First-principles data

- cubic Rb2GeF6 (#225): r²SCAN energy above the hull (EAH) 0.0 meV/atom, atomisation energy per atom 4.18 eV atom⁻¹, mass density 3.86 g/cm^3
- Tl3Bi(PO4)2 (P-3m1): r²SCAN energy above the hull (EAH) 63 meV/atom, atomisation energy per atom 4.51 eV atom⁻¹, mass density 7.20 g/cm^3, ΔHf (incl. SOC) -1.709 eV atom⁻¹
- Fe10O11F9 (#6): r²SCAN+U Bader partial charge averaged over Fe sites 1.99 e, Bader partial charge averaged over O sites -1.17 e, Bader partial charge averaged over F sites -0.79 e
- CoNiRh14 (#38): r²SCAN Co 3d projected DOS at the Fermi level (states/eV per Co atom) 1.24, Ni 3d projected DOS at the Fermi level (states/eV per Ni atom) 0.87, Rh 4d projected DOS at the Fermi level (states/eV per Rh atom) 1.19
- Tl3Bi2InS6 (#12): r²SCAN r2SCAN band gap without spin-orbit coupling 1.19 eV
- Y6Ge2AsSe3 (#12): r²SCAN+rVV10 N(EF) 0.17 per eV per atom
- SrMgGe2 (#62): r²SCAN mean imaginary dielectric constant ε₂ due to interband transitions at wavelengths of 800 to 2500 nm 20
- LaRhPtSb2 (P4/nmm): r²SCAN La 5d projected DOS at the Fermi level (states/eV per La atom) 0.45, La 4f projected DOS at the Fermi level (states/eV per La atom) 0.083, Pt 5d projected DOS at the Fermi level (states/eV per Pt atom) 0.19, Rh 4d projected DOS at the Fermi level (states/eV per Rh atom) 0.54, Sb 5s projected DOS at the Fermi level (states/eV per Sb atom) 0.046, Sb 5p projected DOS at the Fermi level (states/eV per Sb atom) 0.26
- Na4Tl3AgO8 (#12): HSE theoretical band gap Eg 2.06 eV
- LaPd2Si3 (#139): r²SCAN real permittivity ε′ at 633 nm -0.61, imaginary part of the relative permittivity at 633 nm 14
- Cs3(HPO4)(H2PO4) (Cm): r²SCAN energy above the hull (EAH) 0.0 meV/atom, atomisation energy per atom 4.50 eV atom⁻¹, mass density 3.74 g/cm^3
- LaPd7O12 (Im-3): HSE theoretical band gap Eg 0.00 eV
- Cr3N2 (I4/mmm): r²SCAN Bader partial charge averaged over Cr sites 1.06 e, Bader partial charge averaged over N sites -1.59 e
- KFeCl3 (#12): r²SCAN+U+rVV10 shifted to the HSE06 gap refractive index n for 589 nm light polarised at 33° to the c axis 1.67, real part of the refractive index for E ∥ b at 589 nm 1.71, refractive index at 589 nm for light polarized at 32° to a 1.73
- C12H13F3N2O5 (#1): r²SCAN+rVV10 average atomic basin volume of carbon from Bader analysis 8.5 Å3, average atomic basin volume of hydrogen from Bader analysis 4.5 Å3, average atomic basin volume of oxygen from Bader analysis 16.0 Å3, average atomic basin volume of nitrogen from Bader analysis 12.6 Å3, average atomic basin volume of fluorine from Bader analysis 14.9 Å3
- Rb6H4Se (Cmcm): r²SCAN+rVV10 Bader partial charge averaged over Rb sites 0.76 e, Bader partial charge averaged over H sites -0.77 e, Bader partial charge averaged over Se sites -1.50 e
- Mg2PdZn5 (#139): r²SCAN bare conduction-electron plasma energy Ep 7.88 eV, minimum Drude plasma frequency over polarization directions 7.45 eV, lowest plasmon energy 12.27 eV, Q_LSP (−ε′/ε″) at 633 nm 1.4, solar energy absorption of an opaque layer 18 %, luminous transmittance of a 10 nm thick film 20 %
- WPt (#51): r²SCAN (remark: metallic, and in good metals electrons carry most of the heat) electron thermal conductivity ke at room temperature (WF law) 45 W/(m K), bulk-to-shear modulus ratio 2.02, P-wave velocity VP 5.09 km/s, speed of sound (transverse waves) 2.78 km/s, vm 3.10 km/s, Debye temperature 372 K, minimal lattice thermal conductivity (k_min) 0.96 W/(m K)
- Cr3Co5 (#65): r²SCAN bare conduction-electron plasma energy Ep 3.04 eV, minimum Drude plasma frequency over polarization directions 2.68 eV, lowest plasmon energy 12.87 eV, solar energy absorption of an opaque layer 37 %, luminous transmittance of a 10 nm thick film 13 %, bandwidth of hyperbolic dispersion 0.00 eV
- CaSnO3 (#74): r²SCAN bulk-to-shear modulus ratio 2.07, P-wave velocity VP 7.10 km/s, speed of sound (transverse waves) 3.85 km/s, vm 4.29 km/s, Debye temperature 551 K, minimal lattice thermal conductivity (k_min) 1.5 W/(m K); vs measured: CaSnO3 (orthorhombic, Pnma): longitudinal speed of sound 6.97 km/s (polycrystal), transverse speed of sound 4.02 km/s (polycrystal)
- Rb2LiPbF6 (#166): r²SCAN theoretical smallest same-k valence-to-conduction gap with SOC 1.81 eV
- RhPd2AuIn4 (R-3m): r²SCAN average atomic basin volume of rhodium from Bader analysis 18.8 Å3, average atomic basin volume of palladium from Bader analysis 18.4 Å3, average atomic basin volume of gold from Bader analysis 21.8 Å3, average atomic basin volume of indium from Bader analysis 16.1 Å3
- CaMg5 (#65): r²SCAN theoretical band gap Eg 0.00 eV
- YAgAu2 (Fm-3m): r²SCAN N(EF) 0.49 per eV per atom
- ZrCoNiSn (#216): r²SCAN bare conduction-electron plasma energy Ep 1.89 eV, lowest plasmon energy 17.09 eV, solar energy absorption of an opaque layer 49 %, luminous transmittance of a 10 nm thick film 29 %, mean imaginary dielectric constant ε₂ due to interband transitions at wavelengths of 800 to 2500 nm 36
- Sr2Au4Ga3Ge (#115): r²SCAN mean atomic volume 21.4 A^3/atom
- Cs3CeU2Te6 (#12): r²SCAN+rVV10 absolute local spin moment on Ce including SOC 1.08 μ_B, absolute local spin moment on U including SOC 2.68 μ_B, net μ_spin (SOC) 6.77 μB per formula unit
- WO2IBr (Cc): r²SCAN+rVV10 mean atomic volume 23.3 A^3/atom
- YSn3 (I4/mmm): r²SCAN Bader partial charge averaged over Y sites 1.53 e, Bader partial charge averaged over Sn sites -0.51 e
- Cs2FeTe2 (#72): r²SCAN+rVV10 mean atomic volume 41.3 A^3/atom
- C12H32Au2Cl8N2O6 (#2): r²SCAN+rVV10 energy above the hull (EAH) 180 meV/atom, atomisation energy per atom 3.88 eV atom⁻¹, mass density 2.45 g/cm^3, ΔHf (incl. SOC) -0.458 eV atom⁻¹
- GdC6N9 (Cmcm): r²SCAN bulk-to-shear modulus ratio 2.04, P-wave velocity VP 4.45 km/s, speed of sound (transverse waves) 2.43 km/s, vm 2.71 km/s, Debye temperature 332 K, minimal lattice thermal conductivity (k_min) 0.88 W/(m K)